First-principles data

| Compound | Symmetry | Case | Method | Remark | Result |
|---|---|---|---|---|---|
| SnGeRhVTe6 | - | nanosheet, in-plane εxx = εyy = +4.8% | PBEsol+U | doubtful | electron affinity 4.60 eV |
| Co5Pd2 | C2/m | biaxially strained by +3% in the (100) plane | DFT-LDA | - | density of states within about 0.2 eV of the Fermi level 1.120 states/eV per atom; spin polarisation near the Fermi level -71.14 %; largest spin moment on one atom 1.783 μB |
| Zr2FeBiTe2 | P-4m2 | biaxially strained by -3% in the (001) plane | GGA-PBEsol | - | magnetic moment 0.34 μB/atom |
| GaAl3As3Sb | R3m | - | GGA-PBEsol | - | theoretical smallest direct gap 0.150 eV |
| NaAgClBr | R3m | - | GGA-PBEsol | - | static dielectric constant 9.1 |
| Ga4As3P | Pmm2 | - | GFN1-xTB (tight binding) | - | volume 23.6 Å³/atom |
| Na2CaSnO4 | C2/m | biaxially strained by -0.8% in the (010) plane | HSE06@PBE | - | theoretical smallest direct gap 3.848 eV |
| GePbCSn | Pmm2 | - | optB88-vdW | - | density of states within about 0.2 eV of the Fermi level 0.364 states/eV per atom; mean Fermi velocity 6.092 10⁵ m/s |